Relaxed structures from a DFT study of SiHCl3 adsorbed on Ni/Si-terminated NiSi(111) precovered with 1.9 acac per nm²

They can include metastable forms and reference structures, such as a clean host or a free molecule. Learned potentials proposed many of the starting structures, and made any amorphous part.

A slab (C15Cl3H22Ni56O6Si65), relaxed in rev-vdW-DF2 with the first 68 atoms held:
167
Lattice="12.7812 0 0 -2.3901 12.0786 0 0 0 27.5" pbc="T T F"
Si 12.391 1.375 6
Si 5.402 4.395 6
Si 11.195 7.415 6
Si 4.207 10.434 6
Ni 7.761 0.351 6.214
Ni 0.773 3.371 6.214
Ni 6.566 6.391 6.214
Ni -0.422 9.41 6.214
Si 2.795 2.331 6.349
Si 8.588 5.351 6.349
Si 1.6 8.37 6.349
Si 7.393 11.39 6.349
Si 8.068 2.721 6.425
Si 1.08 5.741 6.425
Si 6.873 8.76 6.425
Si -0.115 11.78 6.425
Ni 10.09 1.681 6.56
Ni 3.102 4.701 6.56
Ni 8.895 7.721 6.56
Ni 1.907 10.74 6.56
Si 5.46 0.657 6.774
Si 11.253 3.677 6.774
Si 4.265 6.697 6.774
Si 10.058 9.716 6.774
Ni 4.741 2.824 7.511
Ni 10.534 5.844 7.511
Ni 3.546 8.863 7.511
Ni 9.339 11.883 7.511
Ni 1.213 1.257 7.78
Ni 7.007 4.277 7.78
Ni 0.018 7.296 7.78
Ni 5.811 10.316 7.78
Si 7.483 0.404 8.517
Si 0.494 3.424 8.517
Si 6.288 6.443 8.517
Si -0.701 9.463 8.517
Ni 8.646 2.4 8.731
Ni 1.658 5.42 8.731
Ni 7.451 8.439 8.731
Ni 0.463 11.459 8.731
Si 10.668 1.36 8.866
Si 3.16 1.75 8.942
Si 3.68 4.379 8.866
Si 8.953 4.77 8.942
Si 9.473 7.399 8.866
Si 1.965 7.789 8.942
Si 2.485 10.419 8.866
Si 7.758 10.809 8.942
Ni 5.182 0.71 9.077
Ni 10.975 3.73 9.077
Ni 3.987 6.749 9.077
Ni 9.78 9.769 9.077
Si 6.345 2.706 9.291
Si -0.643 5.725 9.291
Si 5.15 8.745 9.291
Si -1.838 11.765 9.291
Ni -0.167 1.853 10.028
Ni 5.627 4.873 10.028
Ni -1.362 7.892 10.028
Ni 4.432 10.912 10.028
Ni 9.087 0.286 10.296
Ni 2.099 3.305 10.296
Ni 7.892 6.325 10.296
Ni 0.903 9.345 10.296
Si 8.368 2.453 11.033
Si 1.38 5.472 11.033
Si 7.173 8.492 11.033
Si 0.185 11.512 11.033
Ni 3.747 1.421 11.216
Ni 8.324 10.508 11.245
Ni 9.52 4.471 11.276
Ni 2.549 7.494 11.259
Si 5.766 0.374 11.403
Si 11.543 3.382 11.406
Si 4.045 3.772 11.448
Si 4.557 6.417 11.404
Si 9.835 6.843 11.38
Si 10.345 9.462 11.383
Si 2.86 9.829 11.425
Si 11.048 0.767 11.475
Ni -0.931 5.736 11.532
Ni 6.072 2.71 11.553
Ni 4.875 8.762 11.566
Ni -2.095 11.801 11.571
Si 1.459 1.727 11.766
Si 7.216 4.749 11.827
Si 0.271 7.728 11.818
Si 6.048 10.785 11.832
Ni 0.716 3.89 12.513
Ni -0.523 9.928 12.571
Ni 7.652 0.921 12.682
Ni 6.431 6.976 12.69
Ni 9.97 2.353 12.832
Ni 2.942 5.307 12.814
Ni 8.764 8.399 12.802
Ni 1.737 11.359 12.784
Ni 10.327 6.412 13.535
Si 3.43 1.337 13.607
Si 9.17 4.377 13.64
Ni 3.345 9.457 13.648
Si 8.064 10.45 13.632
Ni 11.671 0.415 13.685
Ni 4.603 3.418 13.654
Si 2.249 7.383 13.652
Si -0.551 5.28 13.881
Si 10.713 8.717 13.916
Ni 1.101 1.723 13.95
Si 11.911 2.81 14.027
Si 4.823 5.756 13.956
Ni -0.077 7.552 14.023
Si -1.343 11.576 14.011
Si 3.631 11.786 13.952
Si 6.688 2.512 14.09
Ni 6.894 4.757 14.086
Si 5.433 8.549 14.117
Ni 5.715 10.788 14.073
Si 9.455 0.645 14.207
Si 2.389 3.55 14.214
Si 8.201 6.729 14.201
Si 1.113 9.639 14.2
O 6.743 1.832 15.643
C 6.239 0.485 15.738
O 5.493 7.858 15.672
O 0.485 10.168 15.677
C -0.882 10.613 15.714
C 5.039 6.493 15.754
C 10.897 9.396 15.753
O 9.305 0.772 15.899
O 8.105 6.864 15.901
O -0.428 7.562 16.079
C 4.896 11.548 16.146
C 6.121 5.505 16.155
H 9.946 9.76 16.168
H 4.284 1.169 16.32
C 7.482 5.694 16.298
H 3.045 7.079 16.348
C 6.26 11.701 16.292
H 5.733 4.583 16.598
H 9.339 4.64 16.566
C -1.329 8.284 16.555
H 4.479 10.636 16.585
H 8.073 10.601 16.591
C 5.058 0.478 16.691
C 3.852 6.416 16.697
H 2.036 0.287 16.843
H 3.455 5.391 16.752
H 2.224 11.555 16.78
C -1.031 11.506 16.934
H -2.062 11.883 17.012
C 8.367 4.764 17.07
C 7.105 10.759 17.093
H 7.902 3.778 17.207
H 6.611 9.79 17.241
H 1.526 2.392 17.284
Cl 0.455 5.053 17.561
H 5.382 0.824 17.688
H 4.149 6.736 17.711
Cl 11.442 2.258 17.778
H 9.849 7.721 17.802
C 10.909 8.009 17.921
H -0.772 10.962 17.859
Si 0.506 3.083 18.094
H 8.571 5.209 18.06
H 7.319 11.223 18.072
H -1.322 7.201 18.416
H 10.923 8.922 18.536
Cl 0.984 2.917 20.084

A slab (C15Cl3H22Ni56O6Si65), relaxed in rev-vdW-DF2 with the first 68 atoms held:
167
Lattice="12.7812 0 0 -2.3901 12.0786 0 0 0 27.5" pbc="T T F"
Si 12.391 1.375 6
Si 5.402 4.395 6
Si 11.195 7.415 6
Si 4.207 10.434 6
Ni 7.761 0.351 6.214
Ni 0.773 3.371 6.214
Ni 6.566 6.391 6.214
Ni -0.422 9.41 6.214
Si 2.795 2.331 6.349
Si 8.588 5.351 6.349
Si 1.6 8.37 6.349
Si 7.393 11.39 6.349
Si 8.068 2.721 6.425
Si 1.08 5.741 6.425
Si 6.873 8.76 6.425
Si -0.115 11.78 6.425
Ni 10.09 1.681 6.56
Ni 3.102 4.701 6.56
Ni 8.895 7.721 6.56
Ni 1.907 10.74 6.56
Si 5.46 0.657 6.774
Si 11.253 3.677 6.774
Si 4.265 6.697 6.774
Si 10.058 9.716 6.774
Ni 4.741 2.824 7.511
Ni 10.534 5.844 7.511
Ni 3.546 8.863 7.511
Ni 9.339 11.883 7.511
Ni 1.213 1.257 7.78
Ni 7.007 4.277 7.78
Ni 0.018 7.296 7.78
Ni 5.811 10.316 7.78
Si 7.483 0.404 8.517
Si 0.494 3.424 8.517
Si 6.288 6.443 8.517
Si -0.701 9.463 8.517
Ni 8.646 2.4 8.731
Ni 1.658 5.42 8.731
Ni 7.451 8.439 8.731
Ni 0.463 11.459 8.731
Si 10.668 1.36 8.866
Si 3.16 1.75 8.942
Si 3.68 4.379 8.866
Si 8.953 4.77 8.942
Si 9.473 7.399 8.866
Si 1.965 7.789 8.942
Si 2.485 10.419 8.866
Si 7.758 10.809 8.942
Ni 5.182 0.71 9.077
Ni 10.975 3.73 9.077
Ni 3.987 6.749 9.077
Ni 9.78 9.769 9.077
Si 6.345 2.706 9.291
Si -0.643 5.725 9.291
Si 5.15 8.745 9.291
Si -1.838 11.765 9.291
Ni -0.167 1.853 10.028
Ni 5.627 4.873 10.028
Ni -1.362 7.892 10.028
Ni 4.432 10.912 10.028
Ni 9.087 0.286 10.296
Ni 2.099 3.305 10.296
Ni 7.892 6.325 10.296
Ni 0.903 9.345 10.296
Si 8.368 2.453 11.033
Si 1.38 5.472 11.033
Si 7.173 8.492 11.033
Si 0.185 11.512 11.033
Ni 3.747 1.421 11.216
Ni 8.324 10.508 11.245
Ni 9.52 4.471 11.276
Ni 2.549 7.494 11.258
Si 5.766 0.374 11.403
Si 11.543 3.382 11.406
Si 4.045 3.772 11.447
Si 4.558 6.417 11.403
Si 9.835 6.843 11.38
Si 10.346 9.462 11.383
Si 2.86 9.829 11.425
Si 11.049 0.767 11.475
Ni -0.931 5.736 11.532
Ni 6.072 2.71 11.553
Ni 4.876 8.761 11.566
Ni -2.095 11.801 11.571
Si 1.459 1.727 11.765
Si 7.216 4.748 11.827
Si 0.271 7.728 11.818
Si 6.048 10.785 11.832
Ni 0.716 3.889 12.512
Ni -0.523 9.928 12.572
Ni 7.652 0.921 12.681
Ni 6.431 6.975 12.69
Ni 9.97 2.353 12.832
Ni 2.942 5.307 12.812
Ni 8.764 8.398 12.803
Ni 1.737 11.358 12.784
Ni 10.327 6.41 13.534
Si 3.43 1.335 13.607
Si 9.17 4.376 13.64
Ni 3.346 9.456 13.648
Si 8.065 10.449 13.632
Ni 11.671 0.414 13.686
Ni 4.603 3.417 13.653
Si 2.25 7.382 13.652
Ni 1.101 1.721 13.949
Si -0.551 5.278 13.883
Si 10.714 8.715 13.916
Si 11.91 2.809 14.026
Si 4.823 5.755 13.954
Ni -0.076 7.549 14.023
Si -1.343 11.574 14.014
Si 3.632 11.785 13.952
Si 6.688 2.511 14.09
Ni 6.893 4.756 14.085
Si 5.434 8.548 14.117
Ni 5.715 10.787 14.073
Si 9.455 0.644 14.207
Si 2.389 3.55 14.209
Si 8.201 6.728 14.202
Si 1.113 9.637 14.199
O 6.743 1.831 15.643
C 6.239 0.484 15.737
O 5.495 7.857 15.672
O 0.485 10.164 15.678
C -0.881 10.609 15.716
C 5.039 6.492 15.753
C 10.898 9.393 15.753
O 9.304 0.771 15.899
O 8.105 6.859 15.902
O -0.43 7.556 16.079
C 4.896 11.547 16.146
C 6.119 5.503 16.154
H 9.947 9.756 16.168
H 4.283 1.167 16.319
C 7.481 5.689 16.296
H 3.045 7.08 16.346
C 6.26 11.7 16.292
H 5.729 4.581 16.596
H 9.335 4.629 16.563
C -1.33 8.279 16.555
H 4.478 10.635 16.585
H 8.073 10.602 16.592
C 5.057 0.476 16.69
H 3.453 5.391 16.75
C 3.851 6.416 16.695
H 2.223 11.553 16.779
H 2.043 0.277 16.853
C -1.029 11.498 16.94
H -2.059 11.878 17.018
H 1.502 2.399 17.148
C 8.363 4.756 17.068
C 7.105 10.758 17.092
H 7.896 3.771 17.203
H 6.612 9.788 17.239
Cl 0.484 5.051 17.615
H 5.38 0.823 17.688
H 4.148 6.735 17.71
Cl 11.444 2.268 17.773
H 9.843 7.729 17.803
C 10.906 8.005 17.921
H -0.773 10.949 17.862
Si 0.533 3.054 18.045
H 8.569 5.199 18.058
H 7.317 11.22 18.073
H -1.333 7.189 18.411
H 10.932 8.914 18.54
Cl 1.103 2.777 19.998

A slab (C15Cl3H22Ni56O6Si65), relaxed in rev-vdW-DF2 with the first 68 atoms held:
167
Lattice="12.7812 0 0 -2.3901 12.0786 0 0 0 27.5" pbc="T T F"
Si 12.391 1.375 6
Si 5.402 4.395 6
Si 11.195 7.415 6
Si 4.207 10.434 6
Ni 7.761 0.351 6.214
Ni 0.773 3.371 6.214
Ni 6.566 6.391 6.214
Ni -0.422 9.41 6.214
Si 2.795 2.331 6.349
Si 8.588 5.351 6.349
Si 1.6 8.37 6.349
Si 7.393 11.39 6.349
Si 8.068 2.721 6.425
Si 1.08 5.741 6.425
Si 6.873 8.76 6.425
Si -0.115 11.78 6.425
Ni 10.09 1.681 6.56
Ni 3.102 4.701 6.56
Ni 8.895 7.721 6.56
Ni 1.907 10.74 6.56
Si 5.46 0.657 6.774
Si 11.253 3.677 6.774
Si 4.265 6.697 6.774
Si 10.058 9.716 6.774
Ni 4.741 2.824 7.511
Ni 10.534 5.844 7.511
Ni 3.546 8.863 7.511
Ni 9.339 11.883 7.511
Ni 1.213 1.257 7.78
Ni 7.007 4.277 7.78
Ni 0.018 7.296 7.78
Ni 5.811 10.316 7.78
Si 7.483 0.404 8.517
Si 0.494 3.424 8.517
Si 6.288 6.443 8.517
Si -0.701 9.463 8.517
Ni 8.646 2.4 8.731
Ni 1.658 5.42 8.731
Ni 7.451 8.439 8.731
Ni 0.463 11.459 8.731
Si 10.668 1.36 8.866
Si 3.16 1.75 8.942
Si 3.68 4.379 8.866
Si 8.953 4.77 8.942
Si 9.473 7.399 8.866
Si 1.965 7.789 8.942
Si 2.485 10.419 8.866
Si 7.758 10.809 8.942
Ni 5.182 0.71 9.077
Ni 10.975 3.73 9.077
Ni 3.987 6.749 9.077
Ni 9.78 9.769 9.077
Si 6.345 2.706 9.291
Si -0.643 5.725 9.291
Si 5.15 8.745 9.291
Si -1.838 11.765 9.291
Ni -0.167 1.853 10.028
Ni 5.627 4.873 10.028
Ni -1.362 7.892 10.028
Ni 4.432 10.912 10.028
Ni 9.087 0.286 10.296
Ni 2.099 3.305 10.296
Ni 7.892 6.325 10.296
Ni 0.903 9.345 10.296
Si 8.368 2.453 11.033
Si 1.38 5.472 11.033
Si 7.173 8.492 11.033
Si 0.185 11.512 11.033
Ni 3.747 1.422 11.217
Ni 8.324 10.507 11.245
Ni 9.52 4.471 11.273
Ni 2.549 7.494 11.257
Si 5.767 0.374 11.403
Si 11.543 3.382 11.407
Si 4.045 3.771 11.445
Si 4.558 6.419 11.402
Si 9.835 6.843 11.382
Si 10.345 9.461 11.383
Si 2.859 9.829 11.428
Si 11.047 0.768 11.474
Ni -0.931 5.736 11.532
Ni 6.073 2.71 11.552
Ni 4.875 8.763 11.568
Ni -2.097 11.801 11.57
Si 1.46 1.727 11.765
Si 7.217 4.749 11.825
Si 0.271 7.728 11.819
Si 6.049 10.785 11.834
Ni 0.715 3.889 12.511
Ni -0.524 9.927 12.572
Ni 7.655 0.92 12.681
Ni 6.43 6.978 12.691
Ni 9.972 2.356 12.832
Ni 2.941 5.306 12.811
Ni 8.767 8.402 12.803
Ni 1.738 11.36 12.784
Ni 10.331 6.414 13.537
Si 3.428 1.335 13.607
Ni 4.604 3.413 13.649
Si 9.173 4.38 13.637
Si 2.251 7.386 13.65
Si 8.067 10.452 13.631
Ni 11.668 0.421 13.682
Ni 3.341 9.461 13.656
Ni 1.101 1.721 13.948
Si -0.544 5.284 13.883
Si 4.825 5.749 13.944
Si 10.714 8.715 13.924
Si 11.912 2.814 14.036
Ni -0.071 7.558 14.025
Si -1.357 11.572 14.001
Si 3.634 11.789 13.953
Si 6.692 2.513 14.087
Ni 6.898 4.757 14.083
Si 5.425 8.544 14.125
Ni 5.717 10.787 14.078
Si 9.456 0.647 14.209
Si 2.387 3.55 14.215
Si 8.201 6.732 14.2
Si 1.105 9.653 14.207
O 6.754 1.836 15.641
C 6.248 0.49 15.736
C 5.034 6.472 15.744
O 5.472 7.844 15.677
O 0.472 10.197 15.683
C -0.902 10.627 15.712
C 10.903 9.39 15.765
O 9.32 0.772 15.902
O 8.099 6.866 15.899
C 6.123 5.492 16.144
O -0.406 7.557 16.084
C 4.906 11.551 16.14
H 9.948 9.734 16.187
H 4.308 1.198 16.344
C 7.482 5.691 16.292
H 3.036 7.031 16.343
C 6.27 11.702 16.29
H 5.741 4.567 16.587
H 9.342 4.648 16.569
C -1.307 8.279 16.562
H 4.49 10.64 16.582
H 8.082 10.604 16.595
C 5.07 0.483 16.694
H 3.451 5.338 16.714
C 3.846 6.366 16.683
H 1.97 0.34 16.82
H 2.212 11.569 16.753
C -1.083 11.545 16.911
H -2.12 11.913 16.954
C 8.367 4.766 17.069
C 7.109 10.753 17.088
H 7.906 3.779 17.204
H 6.616 9.781 17.22
H 2.025 9.097 17.453
H 5.4 0.794 17.701
H 4.145 6.657 17.703
H 9.872 7.748 17.831
C 10.944 7.994 17.931
H -0.844 11.025 17.853
H 8.562 5.214 18.06
H 7.309 11.204 18.076
H -1.301 7.158 18.395
H 11.006 8.891 18.568
Si 2.257 9.005 18.906
Cl 4.244 9.291 19.324
Cl 1.671 7.173 19.605
Cl 1.177 10.452 19.877
